the reaction SiH3Cl* → SiH2Cl* + H* on Ru/Si-terminated CsCl-type RuSi(110) with 2.1 trimethylenemethane (tmm) per nm² preadsorbed (0.97 nm² cell, tmm: trimethylenemethane) was studied in optB88-vdW//rev-vdW-DF2 (remark: the same calculation in rev-vdW-DF2 missed its lab check on clean surfaces' barriers; it may split as it lands), where its activation barrier from the adsorbed reactant equals 0.27 eV.